DFT results

* clean Ru(0001) surface, reaction Ru(tmm)(CO)3 → Ru(tmm)(CO)2* + CO* (Ru(tmm)(CO)3 = tricarbonyl(trimethylenemethane)ruthenium) at a full inhibitor layer of benzoic acid (bound by PhCOOH → C7H5O2* + ½ H2; 1.9 per nm²), less one molecule per cell,, A = 1.57 nm² per cell: r²SCAN+rVV10 (remark: not checked against measurements; from a constrained structure, not a true saddle) transition-state level, with the zero of energy at the separated reactants -3.80 eV, activation barrier relative to the adsorbed state 0.20 eV, shift of the transition-state energy by the inhibitor, inhibited less uninhibited surface, each at its best site 0.13 eV
* bare amorphous Al$_2$O$_3$ substrate, reaction HfCl4 → HfCl3* + Cl* at a full inhibitor layer of aniline (bound by aniline → C6H6N* + H*; 2.7 per nm²), less one molecule per cell,, A = 1.11 nm² per cell: optB88-vdW//r²SCAN+rVV10 (remark: not checked against measurements; one patch of a glass that a learned potential made) transition-state level, with the zero of energy at the separated reactants -0.88 eV, activation barrier relative to the adsorbed state 0.98 eV, shift of the transition-state energy by the inhibitor, inhibited less uninhibited surface, each at its best site 1.55 eV, E(adsorbed products) − E(separated reactants) -1.68 eV
* clean W(110) surface, reaction Ru(EtCp)2 → Ru(EtCp)* + EtCp* (Ru(EtCp)2 = bis(ethylcyclopentadienyl)ruthenium) at a full inhibitor layer of aniline (bound by aniline → C6H6N* + ½ H2; 2.7 per nm²), A = 1.48 nm² per cell: rev-vdW-DF2//r²SCAN+rVV10 (remark: not checked against measurements; a structure isn't fully relaxed; from a constrained structure, not a true saddle) transition-state level, with the zero of energy at the separated reactants 4.18 eV, activation barrier relative to the adsorbed state 5.05 eV, shift of the transition-state energy by the inhibitor, inhibited less uninhibited surface, each at its best site 7.06 eV
* SiO$_2$(101) (α-cristobalite, 4.9 single SiOH/nm²), reaction O-H* + Ru(tmm)(CO)3 → O-Ru(CO)3(tmm·H)* (Ru(tmm)(CO)3 = tricarbonyl(trimethylenemethane)ruthenium) at a full inhibitor layer of (dimethylamino)trimethylsilane (bound by SiMe3(NMe2) + H* → SiC3H9* + C2H7N; 2.5 per nm²), A = 1.63 nm² per cell: optB88-vdW//r²SCAN+rVV10 (remark: not checked against measurements; from a constrained structure, not a true saddle) transition-state level, with the zero of energy at the separated reactants 1.65 eV, activation barrier relative to the adsorbed state 2.27 eV, shift of the transition-state energy by the inhibitor, inhibited less uninhibited surface, each at its best site 1.29 eV